Simulation summary

Task: estimate the PBE result for CaVPt (Pbcm, orthorhombic).
Answer: volume 21 Å³/atom

Task: estimate the PBEsol result for Mg2MoN2F (P-6m2).
Answer: energy of formation -1.3 eV/atom

Q: What does SevenNet-l3i5 (machine-learned potential) give for CsPbCl3 (R3m, rhombohedral) (+0.5% biaxial strain in the (0001) plane)?
A: The energy relative to the unstrained cell is 0.145 meV/atom and the mean in-plane stress, positive in tension is 0.123 GPa.

Task: estimate the r2SCAN result for delta-MoC.
Answer: density of states within about 0.2 eV of the Fermi level 0.617 states/eV per atom and mean Fermi velocity 6.118 10⁵ m/s